Computed values

Pb$_5$Ge$_3$Si$_2$ in R3m, no. 160; DFT (LDA); average DOS within approximately ±0.2 eV of the Fermi level 0.400 states/eV per atom
NiAs-type MgSe in P6$_3$/mmc, no. 194, +1% (0001) biaxial strain; PBEsol on HSE06 bands with spin–orbit coupling; direction-averaged μ$_e$ at room temperature 326.7 cm²/Vs; average electron mobility in the strained plane at room temperature 338.9 cm²/Vs; electron mobility perpendicular to the strained plane at room temperature 302.2 cm²/Vs